According to LAK on r2SCAN geometries, an O atom (bonded to 2 In, 1 Ga and 1 Zn at 1.90 to 2.12 Å) in amorphous InGaZnO4 of low density (5.24 g/cm³) (defect-free, quenched sample 1) (remark: such values missed their lab check; a learned potential made the glass) has an electric quadrupole coupling constant C_Q of the O-17 nucleus of -2.76 MHz.